crystal, space group, case, theory, remark, result
reaction Zr(CH3)2(Cp)* → Zr(CH3)2* + (Cp)* on Al-terminated D023-ZrAl3(110), -, -, rev-vdW-DF2, this method puts whole depositions too far uphill, "surface reaction energy ΔE, each adsorbate in its own cell 0.67 eV"
gas-phase hydride-for-chloride exchange Cp2MoH2 + SiCl4 → Cp2MoHCl + SiHCl3, -, -, r2SCAN-D4//ωB97X-D3(BJ), not checked against measurements, reaction enthalpy ΔHr (298 K) 25.9 kJ mol⁻¹
GaF3(01-12) slab at its fivefold-coordinated site, -, "reaction Ga(SCH3)3* → Ga vacancy + Ga(SCH3)3(g) at a top Ga atom (originally bonded to 5 F), 2.01 nm^2 surface supercell", r2SCAN+rVV10, not checked against measurements; a state may be metastable, energy to desorb the etch product 3.75 eV
"hydroxylated bixbyite In2O3(111), with 3.4 bridging OH per nm²", -, "band of the symmetric In-O stretch of OH bonded to three In (mixed with the In-O stretch of OH bonded to Hf and In; one mode per cell) at the reacting site after the step O-H* + HfCl4 → O-HfCl3* + HCl, 1.8 nm² cell", r2SCAN+rVV10, "the product may have lower forms; less sure, as it couples to atoms that were held", contribution of the assigned motion to the band 61 %
cubic TaC, "Fm-3m, #225", fully relaxed (110)[1-10] shear deformation, RPBE, -, Cauchy shear stress τ under 1.4% shear deformation 4.25 GPa; Cauchy shear stress τ under 3.5% shear deformation 10.1 GPa; Cauchy shear stress τ under 7% shear deformation 18.8 GPa
rutile (TiO2), -, "titanium-site technetium, charge +2, spin 1/2, about C2 symmetry, nucleus: Ti with 6 O at 1.87 to 2.04 Å, 3.04 Å from the atom with the most spin, mean of 2 alike", r2SCAN on HSE06 geometries, -, net spin within the atom's Voronoi cell 0.011 electrons
Ru(chd)(CO)3 adsorbed on Ru/Si-terminated CsCl-type RuSi(110), -, "chd: 1,3-cyclohexadiene", detailed balance with unit sticking on rev-vdW-DF2, this method missed its lab check on binding energies, log10 of the thermal desorption rate constant k_des in s⁻¹ at 200 °C 0.2; log10 of the thermal desorption rate constant k_des in s⁻¹ at 300 °C 3.4; log10 of the thermal desorption rate constant k_des in s⁻¹ at 400 °C 5.7
clean Ta(110) surface, -, "Ru atom (in C8H10O2Ru; bonded to 6 C, and to 3 Ta of the surface) of the adsorbed product of the step Ru(dmbd)(CO)3 → Ru(dmbd)(CO)2* + CO* (dmbd = 2,3-dimethylbutadiene), adsorbed at an areal density of 0.81/nm²", PBEsol ΔSCF on r2SCAN+rVV10 geometries, "its lab check passed, but had no case like this; its calibration, in a metal, may not carry over; the product may have lower forms; less sure for a transition metal in a compound", "binding energy of the Ru 3d5/2 photoemission line (zero at the Fermi level, calibrated using one measured line) 279.98 eV"
ordered Hf0.5Zr0.5O2, "Pc, #7", "complex of hafnium-site aluminum and hafnium-site tungsten, polar orthorhombic phase, Hf and Zr in alternate (001) planes, charge 0, spin 1/2, about C1 symmetry, nucleus: Zr with 7 O at 2.06 to 2.27 Å, 3.39 Å from the atom with the most spin", DD-PBE0 on HSE06 geometries, hardly checked against measurements for such a metal; the isotropic part is numerically unsure by about 3 MHz; the isotropic part lacks core polarization, isotropic component of the ⁹¹Zr hyperfine tensor -8.15 MHz
alpha-Al2O3, "R-3c, #167", "interstitial nickel, charge +1, spin 1/2, about Ci symmetry, nucleus: O with 4 Al at 1.87 to 2.04 Å and 1 Ni at 2.13 Å, 2.13 Å from the atom with the most spin, mean of 2 alike", DD-PBE0 on HSE06 geometries, -, isotropic part of the ¹⁷O hyperfine tensor 6.32 MHz; ¹⁷O anisotropic hfi parameter (A∥ − a)/2 -0.74 MHz; CQ(¹⁷O) 1.92 MHz; net spin within the atom's Voronoi cell -0.006 electrons
"bare tetragonal SrTiO3(001), TiO2-ended", -, "ordered monolayer of the alcohol C8H18O (R-OH → RO* + H*, R = octyl, H* on a surface anion), coverage 4.95 molecules nm⁻², 3 per surface cell", optB88-vdW on rev-vdW-DF2 geometries, not checked against measurements, monolayer formation energy per molecule from the uncoated substrate and the vapor (negative values favorable) -2.21 eV
hydroxylated (0001) surface of wurtzite ZnO with 5.6 bridging OH groups per nm², -, "surface O atom (bonded to H and 2 Zn; 0.2 Å above the adsorbate-free surface's top heavy atom) beside intact adsorbed SiMe2(NMe2)2, adsorbed at an areal density of 0.92/nm²", r2SCAN ΔSCF on r2SCAN+rVV10 geometries, "its lab check passed, but had no case like this; the slab has an unscreened polarization field; the slab's own field lowers the top's lines by roughly 0.2 eV against the substrate's; a bond of the surface opens", "O 1s binding energy (referenced to the vacuum level of the adsorbate-free surface, calibrated to one measured line) 533.88 eV; O 1s core-level shift with respect to the substrate line 0.60 eV; initial-state term of ΔEB(O 1s) relative to the substrate line -0.37 eV"
amorphous SiO2 on amorphous InGaZnO4 (model 2), -, In atom (bonded to 6 O at 2.07 to 2.38 Å; 3.4 Å from the defect's centre; 0.1 Å into the amorphous InGaZnO4 from the interface) at an O vacancy with added H and F (charge +2; 0.9 Å into the amorphous InGaZnO4 from the interface) in a stack, HSE06 ΔSCF, atoms' shifts narrowly missed their lab check; one small model of the interface, "In 3d BE shift (reference: mean peak position inside the amorphous InGaZnO4, defect absent) 0.79 eV"
C2H5* → C2H4* + H* on Al/Ru-terminated RuAl(110), -, -, harmonic transition-state theory on rev-vdW-DF2, this method missed its lab check on barriers, "log10 kf(200 °C) in s⁻¹ 12.8; log10 kf(300 °C) in s⁻¹ 12.9; log10 kf(400 °C) in s⁻¹ 12.9; log10 of the site-normalized backward rate constant in s⁻¹ at unit coverages, 300 °C 7.9"
"N-doped CdTe (F-43m, 2.3×10²⁰ cm⁻³, 1.56% of Te sites substituted)", -, "periodic doping, neutral charge state, lattice vectors held at pristine r2SCAN+rVV10 values, SOC off", LAK on r2SCAN geometries, not checked against measurements, ratio of free-hole concentration to dopant concentration 1
saddle point for the gas-phase GaH2(C2H5) + SiH4 → GaH3 + SiH3CH2CH3 ligand-exchange reaction, -, singlet pathway, ωB97X-D3(BJ), -, imaginary frequency ν‡ (absolute value) 419 cm-1; d(Ga–Si) of the additional bond between the reactants 2.60 Å; Ga–Si Mayer BO (additional inter-reactant bond) 0.34; q_Hirshfeld (first reactant fragment) 0.03 e